First-principles data

Formula	System	Theory	Remark	Adsorption energy difference from the bare surface (positive if weaker) [eV]
Al(C$_2$H$_5$)$_3$ on Al/Sc-terminated Al$_3$Sc(111) with 5.2 preadsorbed C$_2$H$_5$ per nm²	1.16 nm² cell	rev-vdW-DF2	this method missed its lab check on clean surfaces; it binds differently on the clean surface	0.75
HCHO on Ru(0001) precovered with 1.3 ethylbenzene molecules per nm²	1.59 nm² cell, PhEt: ethylbenzene	RPBE//rev-vdW-DF2	the same calculation in rev-vdW-DF2 missed its lab check on clean surfaces; the clean surface's cell may differ in width	0.08
adsorbed SiH$_3$SiHSiH$_3$ on the silicon-terminated (10-12) surface of TaSi$_2$ already bearing 7.9 CH$_3$ per square nanometer	1.53 nm² cell	rev-vdW-DF2	this method missed its lab check on clean surfaces; the surface itself rearranges; the layer rearranges into a higher form than its reference, and a lower one may exist; an adsorbed state may be short-lived; an adsorbate has partly split; the layer has a lower arrangement that the search missed	1.54
CH$_2$CH$_2$OH on Mo(110) precovered with 1.7 ethylbenzene molecules per nm²	1.75 nm² cell, PhEt: ethylbenzene	rev-vdW-DF2	this method missed its lab check on clean surfaces; the search may have missed a lower arrangement of the layer; the clean surface was searched harder than the layer; the clean surface's cell may differ in width	0.27
SiHCl$_2$/CoSi(100) (Co/Si termination, acac precoverage 2.6 × 10¹⁴ cm⁻²)	1.56 nm² cell, acac: acetylacetonate	optB88-vdW//rev-vdW-DF2	the same calculation in rev-vdW-DF2 missed its lab check on clean surfaces; the clean surface's cell may differ in width	0.08
SiH$_2$I$_2$/C$_6$H$_6$-covered tetragonal MoSi$_2$(112) (Si-terminated, 1.8 C$_6$H$_6$/nm²)	1.65 nm² cell	RPBE//rev-vdW-DF2	the same calculation in rev-vdW-DF2 missed its lab check on clean surfaces; the clean surface's cell may differ in width	0.25
Rh(CH2CHCHCH2)Cp adsorbed on Rh(211) precovered with 7.3 CO per nm²	1.78 nm² cell	r²SCAN+rVV10//rev-vdW-DF2	the same calculation in rev-vdW-DF2 missed its lab check on clean surfaces; the slab's lower magnetic state isn't used; it binds differently on the clean surface	0.76
Cu(dmap)2 adsorbed on Al-terminated θ-CuAl2(001) precovered with 5.5 C2H5 per nm²	1.83 nm² cell, dmap: 1-dimethylamino-2-propoxide	r²SCAN+rVV10//rev-vdW-DF2	the same calculation in rev-vdW-DF2 missed its lab check on clean surfaces; the surface itself rearranges; the layer rearranges into a higher form than its reference, and a lower one may exist; an adsorbed state may be short-lived; it may split as it lands; a bond is so stretched that an adsorbate may be little more than its pieces; the clean surface was searched harder than the layer	3.64
Al(CH3)3 adsorbed on Al-terminated RuAl(100) precovered with 2.5 Me-amd per nm²	1.61 nm² cell, Me-amd: N,N'-dimethylacetamidinate	RPBE//rev-vdW-DF2	the same calculation in rev-vdW-DF2 missed its lab check on clean surfaces; the clean surface's cell may differ in width	1.59
SiH3SiH2SiH2 adsorbed on Ni/Si-terminated NiSi(111) precovered with 1.9 acac per nm²	1.54 nm² cell, acac: acetylacetonate	r²SCAN+rVV10//rev-vdW-DF2	the same calculation in rev-vdW-DF2 missed its lab check on clean surfaces; the clean surface's cell may differ in width	0.12
CH$_3$O(ads) on Ir(211) (1.6 CH3C5H4/nm² preadsorbed)	1.82 nm² cell	r²SCAN+rVV10//rev-vdW-DF2	the same calculation in rev-vdW-DF2 missed its lab check on clean surfaces; the clean surface's cell may differ in width	0.14
Si2Cl6 adsorbed on Si-terminated CoSi2(111) precovered with 2.7 Me-amd per nm²	1.49 nm² cell, Me-amd: N,N'-dimethylacetamidinate	optB88-vdW//rev-vdW-DF2	the same calculation in rev-vdW-DF2 missed its lab check on clean surfaces; the layer has a lower arrangement that the search missed; the clean surface's cell may differ in width	-0.14